K$_2$ScTiAs$_2$O (space group Immm); DFT (r2SCAN); magnetisation 0.072 T; spin polarisation at Fermi level 81 %
BaEuAg$_2$ (space group Pmn2$_1$); DFT (r2SCAN); magnetisation 0.67 T; spin polarisation at Fermi level 15 %
Fe$_3$Ni$_5$ (space group Cmmm); DFT (r2SCAN); magnetisation 1.64 T; spin polarisation at Fermi level -51 %
Pd$_3$Ag (space group Cmmm); DFT (r2SCAN); magnetisation 0.094 T; spin polarisation at Fermi level -18 %
Lu$_2$Ni$_{21}$B$_6$ (space group Fm-3m); DFT (r2SCAN); magnetisation 0.042 T; spin polarisation at Fermi level -13 %
C$_{30}$H$_{30}$CoF$_6$N$_6$O$_2$ (space group P-1); r2SCAN+rVV10; magnetisation 0.049 T
Rb$_2$BaNpS$_4$ (space group P2/m); r2SCAN+rVV10; magnetisation 0.14 T
Ca$_5$Ga$_2$As (space group I4/mcm); DFT (r2SCAN); magnetisation 0.043 T; spin polarisation at Fermi level 28 %
Ca$_4$ZnGa (space group P4/mmm); DFT (r2SCAN); magnetisation 0.030 T; spin polarisation at Fermi level 0.0 %
In$_2$GaTiBr$_6$ (space group P-1); r2SCAN+U+rVV10; magnetisation 0.037 T
Cs$_2$FeMoS$_4$ (space group Fddd); r2SCAN+rVV10; magnetisation 0.099 T
NpAm(PO$_4$)$_2$ (space group P-1); DFT (r2SCAN); magnetisation 0.79 T; spin polarisation at Fermi level 100 %
Ni$_2$Rh$_3$ (space group C2/m); DFT (r2SCAN); magnetisation 0.62 T; spin polarisation at Fermi level -12 %
AgPdMoO$_5$ (space group C2/c); DFT (r2SCAN); magnetisation 0.095 T; spin polarisation at Fermi level -100 %
Sc6C3S2 (space group C2/m); DFT (r2SCAN); magnetisation 0.051 T; spin polarisation at Fermi level -26 %
CrMnPd$_4$Ga$_2$ (space group P4/mmm); DFT (r2SCAN); magnetisation 0.039 T; spin polarisation at Fermi level 6 %
Sr$_2$IO$_6$ (space group P4/mnc); DFT (r2SCAN); magnetisation 0.087 T; spin polarisation at Fermi level -95 %
Li6CrH8 (space group Fm-3m); DFT (r2SCAN); magnetisation 0.35 T; spin polarisation at Fermi level 100 %
AgMnBr₄ (space group C2/m); r2SCAN+U+rVV10; magnetisation 0.29 T; spin polarisation at Fermi level 88 %
CsAmW2O8 (space group C2/c); DFT (r2SCAN); magnetisation 0.41 T
Fe$_5$V$_{14}$O$_{32}$ (space group P1); r2SCAN+U; magnetisation 0.21 T; spin polarisation at Fermi level -3 %
SrNpF$_6$ (space group Fm-3m); r2SCAN+U; magnetisation 0.18 T
double perovskite La2CuIrO6 (space group P-1); r2SCAN+U; magnetisation 0.18 T; spin polarisation at Fermi level -100 %
Sc2S (space group Pnma); DFT (r2SCAN); magnetisation 0.088 T; spin polarisation at Fermi level 6 %
CrNpOSe2 (space group C2/m); DFT (r2SCAN); magnetisation 0.89 T; spin polarisation at Fermi level 100 %
Pd$_6$Pt$_2$Au$_3$ (space group P-1); DFT (r2SCAN); magnetisation 0.15 T; spin polarisation at Fermi level -47 %
KEuIrH₆ (space group F-43m); DFT (r2SCAN); magnetisation 0.72 T
Li$_4$Co$_3$Ti$_3$Sn$_2$O$_{16}$ (space group Cm); r2SCAN+U; magnetisation 0.041 T
Y12Ni6In (space group Im-3); DFT (r2SCAN); magnetisation 0.048 T; spin polarisation at Fermi level -6 %
Fe$_4$Zn (space group Fmmm); DFT (r2SCAN); magnetisation 2.03 T; spin polarisation at Fermi level -42 %
CeCr$_4$Se$_8$ (space group R-3m); DFT (r2SCAN); magnetisation 0.46 T; spin polarisation at Fermi level 100 %
Mn$_3$Ge$_5$ (space group P-4n2); DFT (r2SCAN); magnetisation 0.003 T; spin polarisation at Fermi level 3 %